Calculated properties

[HSE06 ΔSCF on r2SCAN+rVV10 geometries] clean monoclinic HfO2(-111) slab, surface Hf atom (bonded to 6 O, and to S of the adsorbate; 1.3 Å below the adsorbate-free surface's top heavy atom) beside reacted H2S (split into SH (on Hf) and H (on O)), coverage 0.76 per nm² (remark: its lab check passed, but had no case like this; other products may be lower; less sure for a transition metal in a compound): core-level Hf 4f7/2 binding-energy shift (relative to the substrate's own line) = -0.11 eV